First-principles data

Within r2SCAN, Ba1 Pd1 Zn3 in Pm-3m is found to have an average Bader charge of Ba of 1.22 e, an average Bader charge of Pd of -1.06 e and an average Bader charge of Zn of -0.06 e.

Ca1 Cu1 O3 Sr1 in Imm2 was studied in r2SCAN+U, where its average Bader charge of Sr equals 1.55 e, its average Bader charge of Ca equals 1.57 e, its average Bader charge of Cu equals 0.95 e and its average Bader charge of O equals -1.36 e.

Nb1 Ta1 Zn1 in Cmme was studied in r2SCAN, where its average Bader charge of Ta equals -0.01 e, its average Bader charge of Nb equals 0.26 e and its average Bader charge of Zn equals -0.25 e.

RbPH2Cl8 in P-1 was studied in r2SCAN+rVV10, where its average Bader charge of Rb equals 0.89 e, its average Bader charge of P equals 2.11 e, its average Bader charge of H equals 0.37 e and its average Bader charge of Cl equals -0.47 e.

Co1 Ge2 Nd2 in C2/m was studied in r2SCAN, where its average Bader charge of Nd equals 1.33 e, its average Bader charge of Co equals -0.31 e and its average Bader charge of Ge equals -1.17 e.

Within r2SCAN+rVV10, C2H6Cl3O2Ta in P-1 is found to have an average Bader charge of Ta of 2.80 e, an average Bader charge of H of 0.08 e, an average Bader charge of C of 0.42 e, an average Bader charge of O of -1.16 e and an average Bader charge of Cl of -0.59 e.

Within r2SCAN, Cl2 F4 Ti1 Tl2 in C2/m is found to have an average Bader charge of Tl of 0.85 e, an average Bader charge of Ti of 2.42 e, an average Bader charge of Cl of -0.65 e and an average Bader charge of F of -0.71 e.

F3 H8 Mn1 N2 O4 S1 in P2_1/c was studied in r2SCAN+U+rVV10, where its average Bader charge of N equals -1.17 e, its average Bader charge of H equals 0.51 e, its average Bader charge of Mn equals 2.01 e, its average Bader charge of S equals 4.08 e, its average Bader charge of O equals -1.41 e and its average Bader charge of F equals -0.73 e.

Pd6 W1 Zn1 in P4/mmm was studied in r2SCAN, where its average Bader charge of W equals 1.18 e, its average Bader charge of Pd equals -0.28 e and its average Bader charge of Zn equals 0.52 e.

Within r2SCAN+U+rVV10, Cl8 Pu2 V1 in C2/m is found to have an average Bader charge of Pu of 2.03 e, an average Bader charge of V of 1.45 e and an average Bader charge of Cl of -0.69 e.

Within r2SCAN, Nb3SnB2 in P63/mmc is found to have an average Bader charge of Nb of 1.23 e, an average Bader charge of Sn of -0.61 e and an average Bader charge of B of -1.53 e.

Within r2SCAN, Ga2 Mg5 Zn12 in C2/m is found to have an average Bader charge of Mg of 1.52 e, an average Bader charge of Zn of -0.62 e and an average Bader charge of Ga of -0.08 e.